DFT results

nickel cobalt tin oxide NiCo$_{2}$SnO$_{6}$ (P$\bar{1}$) / r2SCAN+U+rVV10 / E$_{f}$ -1.4 eV per atom
Li$_{2}$Sc$_{2}$TiGa$_{2}$H$_{4}$ (I4/mmm) / DFT (r2SCAN) / bulk modulus 59 GPa
SbB$_{2}$CO$_{6}$ (P1) / r2SCAN+rVV10 / ρ$_{calc}$ 3.32 g/cm3 / energy above the convex hull of competing phases 79 meV/atom / energy of cohesion 5.92 eV per atom / total density of states (TDOS) at E$_{F}$ 0.04 per eV per atom
barium yttrium iridium oxide Ba$_{3}$Y$_{2}$Ir$_{2}$O$_{12}$ (Pn$\bar{3}$m) / DFT (r2SCAN) / atomic volume 15 A^3/atom
manganese uranate (Imma) / r2SCAN+U / bulk modulus 93 GPa
ordered ZrI$_{1.5}$Br$_{0.5}$ (Pmn2$_{1}$) / r2SCAN+rVV10 / ρ$_{calc}$ 5.78 g/cm3 / energy above the convex hull of competing phases 13 meV/atom / energy of cohesion 4.12 eV per atom
thallium nickel oxide Tl$_{2}$Ni$_{2}$O$_{7}$ (Fd$\bar{3}$m), (111) surface plane, nonmagnetic calculation / DFT (r2SCAN) (remark: may be polar) / surface energy σ 1.2 J/m2
Y$_{2}$Zr$_{5}$O$_{10}$N$_{2}$ (P$\bar{1}$) / hybrid DFT (HSE06) / calculated bandgap energy 4.3 eV
NbNi3Se5 (C2/m) / r2SCAN+rVV10 / ρ$_{calc}$ 6.81 g/cm3 / energy above the convex hull of competing phases 109 meV/atom / energy of cohesion 4.37 eV per atom / total density of states (TDOS) at E$_{F}$ 0.25 per eV per atom
magnesium vanadium oxide Mg$_{3}$V$_{2}$O$_{5}$ (R$\bar{3}$m) / r2SCAN+U / shear modulus 122 GPa / modulus of elasticity in tension 297 GPa
aluminum phosphate (Cm) / a fit to the RPA's screening (on r2SCAN's bands) / range-separation parameter of the model dielectric function 1.28 Å⁻¹
copper nickel oxide Cu$_{2}$Ni$_{2}$O$_{5}$ (C2/m) / r2SCAN+U / highest magnetic moment on any atom 1.58 Bohr magnetons / saturation magnetisation μ_0M_s 0.13 T / absolute spin polarisation at the Fermi level 100 %